DFT results

crystal, space group, case, functional, remark, result
Ga2AlP3, C222, -, DD-RSH-CAM, -, computed minimum direct band gap 2.362 eV
IrRhCu2, P4mm, -, DFT-r2SCAN, -, theoretical density 13.65 g/cc; average distance from each atom to its closest neighbor 2.560 Å; lattice parameter along the a axis 2.700 Å; lattice constant c 7.044 Å; average Rh-site bond length (12 nearest neighbors) 2.654 Å
Cs2SrCdBr6, Fm-3m, -, PET-MAD-S 1.6 (machine-learned potential), -, VRH shear modulus G 9.82 GPa; Young's modulus (Voigt–Reuss–Hill average) 25.65 GPa; elastic stiffness c11 42.36 GPa; elastic stiffness c12 12.01 GPa; elastic stiffness c44 7.28 GPa; νH 0.307
Sc2InAlN4, Pm, -, DFT (LDA), doubtful, harmonic average of the effective mass of holes over crystal directions 1.060 m_0
HfSn2, Cmcm, -0.75% biaxial strain in the (001) plane, DFT (LDA), -, density of states within about 0.2 eV of the Fermi energy 0.377 states/eV per atom
VMoSiGe, Pmm2, -, DFT-PBEsol, -, theoretical density 7.204 g/cc; average distance from each atom to its closest neighbor 2.522 Å; lattice parameter along the a axis 2.946 Å; unit-cell parameter b 7.539 Å; lattice constant c 5.139 Å; average V-site bond length (12 nearest neighbors) 2.739 Å
Li2MgI4, Cmmm, on the lattice of Li2CdI4, HISS+SOC, -, computed band-gap energy 4.44 eV
Cu2ScAlSe4, I-42m, -, DFT-PBEsol, -, elastic stiffness c13 59.74 GPa; elastic stiffness c33 79.53 GPa; elastic stiffness c44 15.38 GPa; νH 0.420